First-principles data

crystal; space group; theory; remark; highest zone-center phonon [cm-1]
Ti2O(PO4)2; #12; DFT-r2SCAN; without LO-TO splitting; 1149